Calculated properties

With r²SCAN, we obtain for tetragonal Rh2TaMg in I4/mmm an E_form of -0.62 eV atom⁻¹. Calculations on pyrite-type TiO2 in Pa-3 with MACE-MPA-0 (machine-learned potential) yield an E_form of -2.98 eV atom⁻¹. Experimentally, TiO2 (phase not stated) has a formation enthalpy of -944.7 kJ/mol (298 K). With BEEF-vdW, we obtain for SrTaN2 in R-3m an E_form of -0.98 eV atom⁻¹. Calculations on hexagonal InSn2Au3 in P-6m2 with r²SCAN yield an E_form of 0.08 eV atom⁻¹. With PET-MAD-S 1.6 (machine-learned potential), we obtain for orthorhombic ordered Zr0.5Ti0.5Si in Amm2 an E_form of -0.86 eV atom⁻¹. With r²SCAN+D3(BJ)-ATM+SOC, we obtain for orthorhombic AlGaSrTeSe3 in Aem2 (remark: doubtful: it includes the strain energy of another functional's geometry) an E_form of -1.23 eV atom⁻¹. With rVV10, we obtain for monoclinic NbSe2Cl2 in C2/m an E_form of -1.03 eV atom⁻¹. Calculations on tetragonal GaLaLi2O4 in I-42m with GAM yield an E_form of -2.17 eV atom⁻¹. Calculations on monoclinic ordered WSi0.5Ge0.5 in P2/m with PET-OMAD-S (machine-learned potential) yield an E_form of 0.28 eV atom⁻¹. With HSE, we obtain for monoclinic BiYNa2Te3Se in Pm an E_form of -1.15 eV atom⁻¹. Calculations on ZnAl2SnN4 in I-42m with HSE yield an E_form of -0.71 eV atom⁻¹. Calculations on orthorhombic BeCaBaN2 in Cmcm with r²SCAN yield an E_form of -0.92 eV atom⁻¹.